DFT results

ordered In0.4Al0.6P [I-4m2, no. 119] | DFT-LDA | directional harmonic mean hole mass ⟨1/mh*⟩⁻¹ 0.281 m_0 | Hill shear modulus 41.97 GPa | E_Hill 107.5 GPa | elastic stiffness coefficient c11 146.7 GPa | elastic stiffness coefficient c12 36.22 GPa
Li2In2Se3Te [C2, no. 5] | r2SCAN meta-GGA | directional harmonic mean hole mass ⟨1/mh*⟩⁻¹ 0.469 m_0
Zn2Hg2SeS3 [P1] | r2SCAN+rVV10 | directional harmonic mean hole mass ⟨1/mh*⟩⁻¹ 0.455 m_0
RbNaSe [P4/nmm] | GAM (remark: doubtful) | directional harmonic mean hole mass ⟨1/mh*⟩⁻¹ 1.313 m_0
Cs3RbN6Br2 [P4] | r2SCAN meta-GGA (remark: doubtful) | directional harmonic mean hole mass ⟨1/mh*⟩⁻¹ 3.221 m_0
InAlSSe [Pm, no. 6] | r2SCAN+rVV10 | directional harmonic mean hole mass ⟨1/mh*⟩⁻¹ 0.507 m_0
Mg2CdHgTe4 [Pm] | DFT (PBEsol) | directional harmonic mean hole mass ⟨1/mh*⟩⁻¹ 0.269 m_0 | Hill shear modulus 9.22 GPa | E_Hill 24.03 GPa | maximum phonon frequency at Γ (simulation cell) 265.2 1/cm | ΔH_mix relative to MgCdTe2 (Amm2) and MgHgTe2 (Amm2) -0.021 meV atom⁻¹ | Poisson's ratio (Voigt–Reuss–Hill average) 0.304
Mg2InNbO6 [R3, no. 146] | DFT-LDA | directional harmonic mean hole mass ⟨1/mh*⟩⁻¹ 1.775 m_0
K2Li2SSe [P4mm, no. 99] | HSE06 hybrid DFT (remark: doubtful) | directional harmonic mean hole mass ⟨1/mh*⟩⁻¹ 1.068 m_0
Ba2CdSe2F2 [P-4m2, no. 115] | GLLB-SC | directional harmonic mean hole mass ⟨1/mh*⟩⁻¹ 0.984 m_0
CdAlAsTe [R3m] | PBEsol+D3(BJ) (remark: doubtful: the gap is so narrow that the bands may be inverted) | directional harmonic mean hole mass ⟨1/mh*⟩⁻¹ 0.124 m_0
La4Sc2O9 [P-3m1, no. 164] | DFT (PBEsol) | directional harmonic mean hole mass ⟨1/mh*⟩⁻¹ 1.740 m_0